First-principles data

Calculations on the lead tin oxide PbSnO3 (Amm2) with DFT (LDA) yield a lowest zone-centre optic mode frequency (negative when imaginary) of -64.26 1/cm.
Calculations on BiSbTe3 (Cc) with PET-MAD-S 1.6 (machine-learned potential) yield a lowest zone-centre optic mode frequency (negative when imaginary) of 29.91 1/cm.
Calculations on cubic perovskite CdCsF3 with SevenNet-0 (machine-learned potential) yield a lowest zone-centre optic mode frequency (negative when imaginary) of 70.37 1/cm.
With MACE-MPA-0 (machine-learned potential), we obtain for ordered SrZr0.5Ti0.5O3 (Fm-3m) a lowest zone-centre optic mode frequency (negative when imaginary) of -140.8 1/cm.
Calculations on ilmenite-type NbLiO3 (-1.2% (0001) biaxial strain) with PET-OMat-S (machine-learned potential) yield a lowest zone-centre optic mode frequency (negative when imaginary) of 162.1 1/cm.
With PET-OMat-S+D3(BJ) (machine-learned potential), we obtain for KZnP (P63/mmc) (+2% biaxial strain in the (0001) plane, other dimensions held) a lowest zone-centre optic mode frequency (negative when imaginary) of 58.43 1/cm.
Calculations on ordered W0.75Mo0.25O3 (I4mm) with PET-OMAD-S (machine-learned potential) yield a lowest zone-centre optic mode frequency (negative when imaginary) of -158.5 1/cm.
With MACE-MPA-0 (machine-learned potential), we obtain for the barium lead niobium oxide BaPbNb2O6 (Fm-3m) a lowest zone-centre optic mode frequency (negative when imaginary) of 21.27 1/cm.
With PET-OMat-S (machine-learned potential), we obtain for Na6CSe (P-6m2) a lowest zone-centre optic mode frequency (negative when imaginary) of 41.55 1/cm.
Calculations on Na3As-type Rb3As with DFT-PBE yield a lowest zone-centre optic mode frequency (negative when imaginary) of 35.09 1/cm.
Calculations on ordered Sn0.25Si0.75 (P3m1) (+3.6% strain along [1-100], no Poisson relaxation) with DFT-PBEsol yield a lowest zone-centre optic mode frequency (negative when imaginary) of 66.18 1/cm.
With DFT-PBEsol, we obtain for SiGe5 (I-4m2) a lowest zone-centre optic mode frequency (negative when imaginary) of 70.60 1/cm.
With DFT-PBEsol, we obtain for VNi2Si (Fm-3m) a lowest zone-centre optic mode frequency (negative when imaginary) of 142.4 1/cm.
Calculations on Ge3N4 (P31c) (at 8 GPa) with PET-MAD-S 1.6 (machine-learned potential) yield a lowest zone-centre optic mode frequency (negative when imaginary) of 113.0 1/cm.
With GFN1-xTB (tight binding), we obtain for SiSn (C2/c) (+1% biaxial strain in the (001) plane, other dimensions held) a lowest zone-centre optic mode frequency (negative when imaginary) of 30.14 1/cm.
With SevenNet-0+D3(BJ) (machine-learned potential), we obtain for ordered In0.5Al0.5P0.5As0.5 (P3m1) (+0.5% (0001) biaxial strain) a lowest zone-centre optic mode frequency (negative when imaginary) of 64.23 1/cm.